First-principles data

barium zirconium tantalum oxide Ba$_{3}$ZrTa$_{2}$O$_{9}$ (space group #123), neutral barium vacancy (site 1 of 2), 30-site supercell
functional: r²SCAN-L
density of states within about 0.4 eV of the Fermi energy: 0.177 states/eV per atom

lanthanum gold gallium silicide LaAu$_{2}$GaSi (space group #129)
functional: TM
density of states within about 0.2 eV of the Fermi energy: 0.360 states/eV per atom

silver cadmium gallium selenide AgCd$_{2}$GaSe$_{4}$ (space group #121)
functional: DFT-HSE06
V/N: 27.1 A^3/atom

NbW₂ReSe₈ (space group Imm2, orthorhombic), neutral v_{Se} center (site 2 of 4), 24-atom cell, from the pure elements
functional: PET-OMAD-S+D3(BJ) (machine-learned potential)
energy of formation: 2.80 eV